First-principles data

| crystal | system | functional | remark | ⁷¹Ga NMR quadrupolar coupling parameter C_Q [MHz] |
|---|---|---|---|---|
| amorphous 3:1:2 indium-gallium-zinc oxide | Ga atom (bonded to 5 O at 1.87 to 1.97 Å), quenched structure 6, no defects | LAK on r²SCAN geometries | such values missed their lab check; a learned potential made the glass | 5.4 |
| amorphous 4:2:3 indium-gallium-zinc oxide | Ga atom (bonded to 5 O; 3.86 Å from the defect) at interstitial H (charge -1; as H on metal; nearest metals In at 1.8 Å, Ga at 2.3 Å, Ga at 2.7 Å, Zn at 2.8 Å and Zn at 3.0 Å) | LAK on r²SCAN geometries | such values missed their lab check; a learned potential made the glass; usually not the lowest form at this charge | 10.1 |